- Ag2PdO2 in Immm, temperature: 300, bands: hse06, carriers: electrons, doping: 19: AMSET without the carriers' screening of phonons (r2SCAN's bands fitted to HSE06's, with spin-orbit coupling) electron mobility at 300 K (AMSET) 32 cm2/V·s, AMSET-calculated n-type mobility at 300 K along the axis with the second-highest mobility 31 cm2/V·s, relative contribution of polar optical phonons to electron scattering in the pure crystal at 300 K 97 %, polar optical phonon scattering rate of electrons in the pure crystal at 300 K 93.4 per ps, μ$_n$ from AMSET at 300 K and 10¹⁹ electrons/cm³ 28 cm2/V·s, electron conductivity σ$_n$ at 300 K (10¹⁹ electrons/cm³, AMSET) 44 S/cm